First-principles data

Crystal  Symmetry  Case  Functional  Remark  Result
unsupported (011) nanosheet comprising 8 cationic layers of orthorhombic Pca21-Hf₀.₅Zr₀.₅O₂  -  P along c, Hf and Zr ordered on alternate planes, adsorption of 1 × (Cl⁻ on the positive side, H⁺ on the negative side) per 37 Å²  r2SCAN on r2SCAN+rVV10 geometries  not checked against measurements  specific surface energy (mean of both faces, relative to the crystal and free HCl at 0 K) 1.09 J m⁻²; E_form from bulk monoclinic P21/c and free molecular HCl at 0 K 374.0 meV per cation; ΔE_bulk of the parent phase relative to the m-phase (P21/c) 54.6 meV per cation
slab model of the monoclinic ZrO₂ (111) surface (P21/c, free-standing, 5 cation layers)  -  NH groups replacing surface oxygen one for one, 2 per 49 Å² on each face  LDA on r2SCAN+rVV10 geometries  not checked against measurements  specific surface energy (mean of both faces, relative to the crystal and free NH3 and H2O at 0 K) 2.09 J m⁻²; ΔE vs. bulk m-phase (P21/c) and free NH₃ and H₂O at 0 K 645.3 meV per cation; E_sub per O replaced by NH (referenced to the clean slab, NH₃ consumed, H₂O formed, negative if favored) 0.884 eV
unsupported (110) nanosheet comprising 7 cationic layers of orthorhombic Pca21-HfO₂  -  polar c axis, bare surfaces  r2SCAN+rVV10  not checked against measurements  specific surface energy (mean of both faces) 2.16 J m⁻²; E − E(bulk monoclinic P21/c) 747.6 meV per cation; ΔE_bulk of the parent phase relative to the m-phase (P21/c) 44.8 meV per cation; unsigned vacuum potential jump ΔV_vac between opposite faces 0.13 eV
AlRu(210) slab  Pm3̄m  outer planes as cut: Al/Ru/Al/Ru at depths of 0.0/0.7/1.3/2.0 Å  r2SCAN+rVV10//rev-vdW-DF2  not checked against measurements  specific surface energy (at mid-range chemical potentials) 2.55 J m⁻²
unsupported (001) slab of rutile TiO₂ (space group P42/mnm) containing 10 cation layers  -  bare slab, in-plane cell relaxed, areas from the unrelaxed cell  PBEsol on r2SCAN+rVV10 geometries  not checked against measurements  specific surface energy (mean of both faces) 1.31 J m⁻²; unsigned vacuum potential jump ΔV_vac between opposite faces 0.00 eV
CuAl  C2/m  (310) surface, outer planes as cut: Cu/Al2/Al/Cu at depths of 0.0/0.4/0.5/0.9 Å, axes: 12.1 × 4.1 × 6.9 Å  optB88-vdW//rev-vdW-DF2  not checked against measurements  specific surface energy (at mid-range chemical potentials) 1.43 J m⁻²
isolated slab of 6 cation layers cleaved from bulk α-Ga₂O₃ (corundum, R3̄c) along the (112̄0) plane  -  4 adsorbed H₂O per face per 39 Å² surface unit cell, indices based on a 5.0 × 5.0 × 13.4 Å unit cell  r2SCAN+rVV10  this method missed its lab check  specific surface energy (mean of both faces, relative to the crystal and free H2O at 0 K) -0.51 J m⁻²; ΔE per adsorbed H₂O with respect to the clean film (negative when adsorption is favored) -1.457 eV
Ni₂Si(001) slab  Pnma  outer planes as cut: Ni/Ni/Si/Ni at depths of 0.0/0.9/1.2/1.9 Å, axes: 5.0 × 3.7 × 7.0 Å  rev-vdW-DF2  not checked against measurements  specific surface energy (at mid-range chemical potentials) 2.73 J m⁻²; specific surface energy (Si-poor limit) 2.55 J m⁻²; specific surface energy (Si-rich limit) 2.91 J m⁻²